Calculated properties

According to r²SCAN, the 155Gd Mössbauer spectrum of Gd4Zr3O12 (P1) has an average Mössbauer isomer shift (IS) referenced to a source in a matrix of SmPd3 of 0.51 mm/s. At the r²SCAN level, the Mössbauer signal from 155Gd nuclei in Gd2PdSi3 (P6/mmm, hexagonal) shows an average Mössbauer isomer shift (IS) referenced to a source in a matrix of SmPd3 of 0.55 mm/s. According to r²SCAN, the Mössbauer signal from 155Gd nuclei in Cs3Gd(PO4)2 (P2_1, monoclinic) has an average Mössbauer isomer shift (IS) referenced to a source in a matrix of SmPd3 of 0.54 mm/s. At the r²SCAN level, the Mössbauer signal from 155Gd nuclei in Gd2Al (Pnma, orthorhombic) shows an average Mössbauer isomer shift (IS) referenced to a source in a matrix of SmPd3 of 0.22 mm/s. At the r²SCAN level, the Mössbauer signal from 155Gd nuclei in Gd2ZnO4 (C2/m, monoclinic) shows an average Mössbauer isomer shift (IS) referenced to a source in a matrix of SmPd3 of 0.51 mm/s. At the r²SCAN level, the Mössbauer signal from 155Gd nuclei in Gd2Au (Pnma, orthorhombic) shows an average Mössbauer isomer shift (IS) referenced to a source in a matrix of SmPd3 of 0.16 mm/s. According to r²SCAN, the Mössbauer signal from 155Gd nuclei in GdNi4B (P6/mmm, hexagonal) has an average Mössbauer isomer shift (IS) referenced to a source in a matrix of SmPd3 of 0.20 mm/s. At the r²SCAN+rVV10 level, the 155Gd Mössbauer spectrum of CaGd2Te4 (P2/m) shows an average Mössbauer isomer shift (IS) referenced to a source in a matrix of SmPd3 of 0.54 mm/s. According to r²SCAN+rVV10, the Mössbauer signal from 155Gd nuclei in Gd2H2I3Br (P3m1, trigonal) has an average Mössbauer isomer shift (IS) referenced to a source in a matrix of SmPd3 of 0.63 mm/s. At the r²SCAN level, the Mössbauer signal from 155Gd nuclei in Gd4Cu2O (I4/mmm, tetragonal) shows an average Mössbauer isomer shift (IS) referenced to a source in a matrix of SmPd3 of 0.27 mm/s. At the r²SCAN level, the Mössbauer signal from 155Gd nuclei in dhcp Gd (P6_3/mmc, hexagonal) shows an average Mössbauer isomer shift (IS) referenced to a source in a matrix of SmPd3 of 0.08 mm/s.